Calculated properties

- diamond cubic Si (Fd-3m), Bi on Si's site next to a vacancy of Si, charge +1, spin 1, about Cs symmetry, nucleus: Si with 4 Si at 2.35 to 2.36 Å, 3.82 Å from the atom with the most spin, mean of 4 alike: r2SCAN on HSE06 geometries (remark: the ground state is unsure; the isotropic part lacks core polarization) ²⁹Si isotropic hyperfine coupling constant -11.6 MHz, axial spin-dipolar term b of the ²⁹Si A-tensor (A∥ = a_iso + 2b) -2.01 MHz